Computed values

Formula  Functional  Result
film of BaO2H2(10-1) on SnSe(111) [Cmcm]  r2SCAN+rVV10  ideal work of separation (W_sep) 0.624 J/m²; smallest cross-interface atomic separation 2.15 Å; interface dipole barrier -1.82 eV
film of TaN(10-10) [P-62m] on SrNbO3(100)  r2SCAN+rVV10  ideal work of separation (W_sep) 2.71 J/m²; smallest cross-interface atomic separation 2.04 Å; contact potential difference Φ(TaN) − Φ(SrNbO3) 2.51 eV